With DFT (PBEsol), we obtain for Cd2Hg2SeTe3 in P-4m2 a formation energy per atom of -0.30 eV atom⁻¹. With DFT (PBEsol), we obtain for CdZn₃Se₂Te₂ in P3m1 a formation energy per atom of -0.46 eV atom⁻¹. Calculations on CaCuAs in I4₁md with r2SCAN-L (remark: doubtful: it includes the strain energy of another functional's geometry) yield a formation energy per atom of -0.83 eV atom⁻¹. With r2SCAN+rVV10, we obtain for La₂FeSnO₆ in R-3 (remark: not the ground state; doubtful: it includes the strain energy of another functional's geometry) a formation energy per atom of -2.77 eV atom⁻¹. With DFT (PBEsol), we obtain for Mg3ZnO4 in Cmmm a formation energy per atom of -2.47 eV atom⁻¹. With DFT-LDA, we obtain for Sc₂Te₃ in P2₁/m (remark: doubtful: it includes the strain energy of another functional's geometry) a formation energy per atom of -1.20 eV atom⁻¹. With HSE06 hybrid DFT, we obtain for BaMgAsH in P4/nmm a formation energy per atom of -0.94 eV atom⁻¹. With PET-OMat-S (machine-learned potential), we obtain for MnP-type NiSi in Pnma a formation energy per atom of -0.48 eV atom⁻¹. When it is measured, the formation enthalpy is -20.6 kcal/mol (298 K). Calculations on PdPtGe in P6₃mc with HSE06 hybrid DFT (remark: doubtful: it includes the strain energy of another functional's geometry) yield a formation energy per atom of -0.62 eV atom⁻¹. With DFT (PBEsol), we obtain for Sc₃Se₂S₂ in C2/m a formation energy per atom of -1.92 eV atom⁻¹. Calculations on CoPt2 in I41/amd with r2SCAN+rVV10 (remark: doubtful: it includes the strain energy of another functional's geometry) yield a formation energy per atom of -0.13 eV atom⁻¹. Calculations on W₆Mo in Fmmm with AM05 (remark: doubtful: it includes the strain energy of another functional's geometry) yield a formation energy per atom of 0.01 eV atom⁻¹. With r2SCAN+rVV10, we obtain for La₄PdAg₃ in P4/mmm a formation energy per atom of -0.37 eV atom⁻¹. With PET-MAD-S 1.6 (machine-learned potential), we obtain for In₂GaPSb₂ in I-4m2 a formation energy per atom of -0.24 eV atom⁻¹. Calculations on an ultrathin sheet of ZrSe₂Cl₂ in C2/m (1 monolayer) with r2SCAN+D3(BJ) yield a formation energy per atom of -1.51 eV atom⁻¹. With DFT (PBEsol), we obtain for Mg₆Se₄TeS in Cm a formation energy per atom of -1.17 eV atom⁻¹. Calculations on RbAg₃Br₆ in P1 with DFT (PBEsol) yield a formation energy per atom of -0.67 eV atom⁻¹. With HSE06 hybrid DFT, we obtain for Ga₄Al₄N₇As in Cm a formation energy per atom of -0.74 eV atom⁻¹. Calculations on Sr₂NiCu in R3m with WC (remark: doubtful: it includes the strain energy of another functional's geometry) yield a formation energy per atom of -0.01 eV atom⁻¹. Calculations on BaSb₂B₂O₇ in R32 with PBEsol+D3(BJ) yield a formation energy per atom of -2.28 eV atom⁻¹. Calculations on FeRh₂Sn in I4/mmm with r2SCAN meta-GGA yield a formation energy per atom of -0.38 eV atom⁻¹. Calculations on LaHfNbN₃ in P2₁/m with SevenNet-l3i5 (machine-learned potential) yield a formation energy per atom of -1.43 eV atom⁻¹. Calculations on Na3Ca2TaO6 in Fddd with DFT-LDA (remark: doubtful: it includes the strain energy of another functional's geometry) yield a formation energy per atom of -2.84 eV atom⁻¹. With HSE06 hybrid DFT, we obtain for Ba₂AgIn₂ in C2/m (remark: doubtful: it includes the strain energy of another functional's geometry) a formation energy per atom of -0.40 eV atom⁻¹. Calculations on InGaAlP₃ in Cmc2₁ with r2SCAN meta-GGA yield a formation energy per atom of -0.53 eV atom⁻¹. Calculations on CaAgSb in Pnma with DFT (PBEsol) yield a formation energy per atom of -0.72 eV atom⁻¹. With DFT-LDA, we obtain for CsCo2P2 in I4/mmm (remark: doubtful: it includes the strain energy of another functional's geometry) a formation energy per atom of -0.70 eV atom⁻¹. Calculations on an ultrathin sheet of TaPtS₂Se₂ in Cm (1 monolayer) with r2SCAN meta-GGA (remark: doubtful: it includes the strain energy of another functional's geometry) yield a formation energy per atom of -0.67 eV atom⁻¹. With HSE06 hybrid DFT, we obtain for Nb₄AlC₂As in P-6m2 (remark: doubtful: it includes the strain energy of another functional's geometry) a formation energy per atom of -0.73 eV atom⁻¹. Calculations on KLiZnTe₂ in I-4m2 with vdW-DF3-opt2 (remark: doubtful: it includes the strain energy of another functional's geometry) yield a formation energy per atom of -0.85 eV atom⁻¹. With MACE-MPA-0 (machine-learned potential), we obtain for Al₄PAs₂Sb in I-42m a formation energy per atom of -0.42 eV atom⁻¹. With r2SCAN+D4, we obtain for CdAl4As2P2S in Pm a formation energy per atom of -0.71 eV atom⁻¹.